At the ωB97M-V/SMD//B3LYP-D4 with no outer waters level, aqueous-phase [Ga(C₂H₇NO)(H₂O)₄]3+ (octahedral, singlet, ligand bound by 1 alcohol OH and 1 amine N, protonated at coordinated alcohol O; ligand, in any protonation state: ethanolamine) shows a Wiberg bond order from Ga to the ligand's amine N of 0.47, a Wiberg bond order from Ga to the ligand's alcohol OH of 0.38, a lowest Wiberg bond order from Ga to water of 0.39 and a highest Wiberg bond order from Ga to water of 0.41.